formula  case  theory  remark  switching barrier [meV per 10-atom cell]
one-layer-thick CuInP$_{2}$S$_{6}$ sheet with a CuInP$_{2}$S$_{6}$-type crystal structure  at +4% biaxial strain, uniform polarization reversal at fixed lattice  HSE06 on r²SCAN+rVV10 geometries  not checked against measurements; not at this method's own saddle  270.42